Simulation summary

Compound  System  Method  Remark  Segregation energy of cerium relative to the middle of the film, negative if favourable [eV per Ce]
a free-standing (001) film of 6 cation layers cut from polar orthorhombic (Pca21) Hf0.5Zr0.5O2  polar axis c, Hf and Zr in alternate planes, 1×2 cell, with 2 × (OH⁻ added on the positive face and H⁺ added on the negative face), doped with 1 Ce for Hf per 53 Å² cell, dopants in the outermost cation layer at the polarization's positive face  r2SCAN on r2SCAN+rVV10 geometries  the same calculation in r2SCAN+rVV10 missed its lab check  -0.812